DFT results

transition-state theory on HSE06-D3(BJ)//r2SCAN+rVV10 gives the reaction O-[C3H9Si]* + Hf(NMe2)4 → O-Hf(NMe2)3* + [C3H9Si]NMe2 (Hf(NMe2)4 = tetrakis(dimethylamido)hafnium) at a full inhibitor layer of (dimethylamino)trimethylsilane (bound by SiMe3(NMe2) + H* → SiC3H9* + C2H7N; 2.5 per nm²) on a-HfO₂ with an OH site density of 6.7 sites/nm² (1.19 nm² supercell, gas pressure 10 Pa) (remark: not checked against measurements; an unconfirmed saddle; one patch of a glass that a learned potential made; other bonds change too; with estimated vibrations) a decadic logarithm of the rate coefficient in s⁻¹ for reaction out of the adsorbed state at 250 °C of -9.4.
transition-state theory on rev-vdW-DF2//r2SCAN+rVV10 gives the reaction [C4H7O2]* + HfCl4 → Cl* + [C4H7O2]HfCl3* at a full inhibitor layer of butanoic acid (bound by nPrCOOH → C4H7O2* + ½ H2; 6.3 per nm²) on bare Ru(0001) (1.57 nm² cell, gas at 10 Pa) (remark: not checked against measurements; from a constrained structure, not a true saddle; with estimated vibrations) a decadic logarithm of the rate coefficient in s⁻¹ for reaction out of the adsorbed state at 250 °C of -28.6.
transition-state theory on optB88-vdW//r2SCAN+rVV10 predicts that the reaction O-[C4H12NSi]* + AlMe2(OiPr) → O-AlMe(OiPr)* + [C4H12NSi]Me (AlMe2(OiPr) = isopropoxodimethylaluminium) at a full inhibitor layer of bis(dimethylamino)dimethylsilane (bound by SiMe2(NMe2)2 + H* → SiC4H12N* + C2H7N; 2.1 per nm²) on a-SiO₂ with an OH site density of 4.1 sites/nm² (1.45 nm² supercell, gas pressure 10 Pa) (remark: not checked against measurements; one patch of a glass that a learned potential made; the slab has a lower form; with estimated vibrations) has a decadic logarithm of the rate coefficient in s⁻¹ for reaction out of the adsorbed state at 250 °C of -6.7.
transition-state theory on rev-vdW-DF2//r2SCAN+rVV10 predicts that the reaction MoF6 → MoF5* + F* (opening one of the surface's Si-N bonds) on β-Si₃N₄(0001) surface with OH and NH densities of 6.0 and 6.0 nm⁻², respectively (1.50 nm² supercell, gas pressure 10 Pa) (remark: this method missed its lab check on sticking probabilities; a lower path may exist; includes a surface proton's move; other bonds change too; the slab has a lower form; with estimated vibrations) has a decadic logarithm of the rate coefficient in s⁻¹ for reaction out of the adsorbed state at 250 °C of -12.4.
transition-state theory on optB88-vdW//r2SCAN+rVV10 gives the reaction [C2H5O]* + Hf(MeCp)2Me(OMe) → Me* + [C2H5O]Hf(MeCp)2(OMe) (Hf(MeCp)2Me(OMe) = methoxo(methyl)bis(methylcyclopentadienyl)hafnium) at a full inhibitor layer of ethanol (bound by EtOH → C2H5O* + ½ H2; 6.7 per nm²), less one molecule per cell, on bare W(110) (1.48 nm² cell, gas at 10 Pa) (remark: not checked against measurements; a higher saddle may lie on the way; an inhibitor lifts off the surface, over an unknown barrier; from a constrained structure, not a true saddle; includes a rearrangement of the surface; the reference layer relaxed to a lower form; the top may be a constrained point on the way into the layer; with estimated vibrations) a decadic logarithm of the rate coefficient in s⁻¹ for reaction out of the adsorbed state at 250 °C of -14.1.
transition-state theory on HSE06-D3(BJ)//r2SCAN+rVV10 predicts that the reaction O-[C6H15Si]* + MoO2Cl2 → O-MoOCl2(O[C6H15Si])* at a full inhibitor layer of butyl(dimethylamino)dimethylsilane (bound by SiMe2(nBu)(NMe2) + H* → SiC6H15* + C2H7N; 2.7 per nm²), less one molecule per cell, on a-Al₂O₃ with an OH site density of 7.2 sites/nm² (1.11 nm² supercell, gas pressure 10 Pa) (remark: not checked against measurements; an unconfirmed saddle; one patch of a glass that a learned potential made; the reference layer relaxed to a lower form; the slab has a lower form; with estimated vibrations) has a decadic logarithm of the rate coefficient in s⁻¹ for reaction out of the adsorbed state at 400 °C of 3.0.